Simulation summary

| Formula | Functional | Remark | PKa at 25 °C |
|---|---|---|---|
| aqueous equilibrium [CoF3(H2O)2]⁻ ⇌ [CoF3(OH)]²⁻ + H2O + H⁺ | PBE0-D3(BJ)/SMD//B3LYP-D4 with no outer waters and a literature proton hydration energy | the same calculation in ωB97M-V/SMD missed its lab check; the method's mean absolute error on like measurements is 4.1 log units | 12.4 |